{"compound": "La3Bi2Se", "system": "(10-10) film, about 12 Å thick (on the ordered crystal's own axes)", "method": "HSE06", "work function [eV]": 3.1}
{"compound": "Nb3MoRu", "space_group": "Cmcm", "method": "r2SCAN+SOC", "remark": "doubtful: it includes the strain energy of another functional's geometry", "energy of formation [eV per atom]": -0.3}
{"compound": "Ca2MnGaO5", "space_group": "Cm", "method": "r2SCAN+rVV10", "density of states within about 0.4 eV of the Fermi level [states/eV per atom]": 0.068, "spin polarisation near the Fermi level [%]": 100, "largest spin moment on one atom [μB]": 3.465}
{"compound": "Sb4Te3", "space_group": "C2/m, #12", "system": "antimony-site molybdenum (site 4 of 4), 1 out of 24", "method": "LDA", "net spin moment of the cell [μB]": 2.979, "largest spin moment on one atom [μB]": 2.296}
{"compound": "Sn2Al2Ba", "space_group": "P4/nmm, #129", "system": "neutral antisite tin on the aluminum sublattice (4-fold site), 30-atom supercell, referenced to the pure elements", "method": "SevenNet-0 (machine-learned potential)", "remark": "doubtful: it relaxed to a cell whose proportions differ from the given one's by over 8%", "defect formation energy [eV]": -0.2}
{"compound": "Sc8PdCu2", "space_group": "C2/m", "system": "neutral Cu-on-Sc antisite (site 1 of 4), 33-atom cell, from the pure elements", "method": "r2SCAN", "defect formation energy [eV]": 0.3}
{"compound": "Mn2PtNi9", "space_group": "P-3m1", "method": "SevenNet-0 (machine-learned potential)", "elastic constant C44 [GPa]": 49.26, "Poisson's ratio (Hill average)": 0.362, "longitudinal speed of sound in a polycrystal [km/s]": 5.242, "transverse speed of sound in a polycrystal [km/s]": 2.437, "elastic Debye temperature [K]": 362.5}
{"compound": "CuAgLaGe2(100)", "space_group": "I-4m2, #119", "system": "film thickness 6.4 Å", "method": "PBEsol", "remark": "doubtful", "density of states within about 0.2 eV of the Fermi level [states/eV per atom]": 0.543}